## surface reaction MoO(OH)Br₂_ads → MoOBr₂_ads + OH_ads over Mo(321)
harmonic transition-state theory on RPBE//rev-vdW-DF2 results
remark: further bonds break past the saddle
log10 of the forward rate constant in s⁻¹ (200 °C): 10.3
log10 of the forward rate constant in s⁻¹ (300 °C): 10.8
log10 of the forward rate constant in s⁻¹ (400 °C): 11.1

## decomposition of surface-bound CNH to surface-bound CN and hydrogen adatom on Ru(101̄1)
harmonic transition-state theory on rev-vdW-DF2 results
remark: this method missed its lab check on barriers
log10 of the forward rate constant in s⁻¹ (200 °C): 6.6
log10 of the forward rate constant in s⁻¹ (300 °C): 7.8
log10 of the forward rate constant in s⁻¹ (400 °C): 8.6
log10 of the backward rate constant in s⁻¹ (300 °C, per site at unit coverages): 4.2

## the reaction SiH2OC(CH3)(CHC(CH3)(O))* → acac* + SiH2* on Ir(111), acac: acetylacetonate
harmonic transition-state theory on RPBE//rev-vdW-DF2 results
remark: a pose with a barely broken bond is lower; only an estimate, as no saddle converged; further bonds break past the saddle
log10 of the forward rate constant in s⁻¹ (200 °C): 13.0
log10 of the forward rate constant in s⁻¹ (300 °C): 13.1
log10 of the forward rate constant in s⁻¹ (400 °C): 13.1